DFT results

an Ag₁₅CuCd₈Ge₈Se₃₂(011) slab (P1) was studied in DFT-r2SCAN, where its γ_surf equals 0.33 J m-2.